Compound & Case & Method & TS distance between the two Si atoms that become bonded [Å] & Transition-state interatomic distance of the H–Si bond made in the reaction [Å] & R(Si-H) in the transition-state geometry, bond broken [Å] & Lower bound on the imaginary frequency of the transition state [cm-1] \\
\hline
otherwise chlorine-terminated Si(001) 2x1 surface & reaction Si2H6(g) → Si2H5* + H* (dissociative adsorption) at the two atoms of one dimer (bare Si and bare Si), 2.36 nm² surface cell & r2SCAN+rVV10 & 2.92 & 1.59 & 1.75 & 129 \\